Crystal  Symmetry  System  Functional  Remark  Result
amorphous Al2O3 on amorphous InGaZn4O7  -  O atom (bonded to 2 Al at 1.81 to 1.92 Å and 2 Zn at 1.98 to 2.17 Å; 3.4 Å from the defect's centre; at the interface) at N on O's site with added H (charge 0; 1.7 Å into the amorphous InGaZn4O7 from the interface) in a stack  r²SCAN ΔSCF on HSE06 geometries  atoms' shifts narrowly missed their lab check; one small model of the interface  core-level O 1s binding-energy shift (relative to the mean line inside the atom's own layer without the defect) -0.04 eV
c-boron nitride  -  carbon–vacancy defect pair (CN–VN), charge 0, Cs symmetry, atom: the defect's C, with 4 B as neighbours  PBEsol at r²SCAN's lattice  -  ω_E (stiffest axis, all other atoms clamped) 1041 1/cm
tetragonal SrTiO3  I4/mcm  Re on Ti's site, charge +1, spin 1, about C1 symmetry, nucleus: Ti with 6 O at 1.90 to 2.00 Å, 3.91 Å from the atom with the most spin  r²SCAN on HSE06 geometries  not checked against measurements; some of the distortion may be the host's own  C_Q(⁴⁷Ti) -3.11 MHz
OH-terminated α-cristobalite SiO2(101) (4.9 single silanols/nm²)  -  etch step (*O)2SiF2 + HCl(g) + H2O(g) → (*O)SiClF2 + *OH + H2O(g) (HCl breaking the Si-O back bond, with H2O as the proton's relay; once the site has reacted with 1 HF), A = 1.63 nm² per surface cell  rev-vdW-DF2//r²SCAN+rVV10  not checked against measurements; a proton is already shared or passed in the adsorbed state  co-adsorption energy of both molecules before reaction (negative if bound) -0.95 eV
tetragonal intermetallic Os2Al3  I4/mmm  self-supporting film (orientation (001), thickness 2.12 nm), atomic layers: 15, termination: Al on Os (both surfaces), as-cut outer layer spacing: 1.26 Å  DFT (r2SCAN)  -  relaxed interlayer distance between layers 1 and 2 from the top 1.161 angstrom; relaxed interlayer distance between layers 2 and 3 from the top 1.558 angstrom; relaxed interlayer distance between layers 3 and 4 from the top 1.488 angstrom
amorphous InGaZnO4 with 6.9 OH groups/nm²  -  C atom (in C7H11NZr; bonded to 3 H and N; one of 2 alike) of the adsorbed product of the step O-H* + O-Zr(C5H5)(NMe2)2* → (O)2Zr(C5H5)(NMe2)* + HNMe2 (earlier: ZrCp(NMe2)3 binds at O-H and loses NMe2 as HNMe2), adsorbate coverage of 0.86 per nm²  r²SCAN+rVV10  one small patch, and a learned potential made the glass; the surface is metastable, as it has a lower form; the product may have lower forms  distance from C to its nearest bonded H neighbour 1.09 angstrom; largest bond length d(C–H) 1.10 angstrom; d(C–N) 1.47 angstrom; height above the topmost non-hydrogen atom of the adsorbate-free surface 0.4 angstrom
a regular Ge-Ge bond with added 2 F near the interface of GeO2 on Ge(001)  -  1.1 Å into the Ge from interface 1  HISS  one site in one model; one charge is only metastable; includes a wider rearrangement of the stack; the same calculation in HSE06 missed its lab check  thermodynamic transition level ε(+2/0) relative to the Ge valence band maximum -0.57 eV; thermodynamic transition level ε(+1/0) relative to the Ge valence band maximum -1.20 eV
a single Si adatom on bare NiAl(110)  -  -  rev-vdW-DF2  the same calculation in r2SCAN+rVV10 missed its lab check on barriers  hopping barrier along the easiest diffusion direction 0.468 eV; activation energy for surface diffusion by hopping, second-lowest-barrier direction 0.627 eV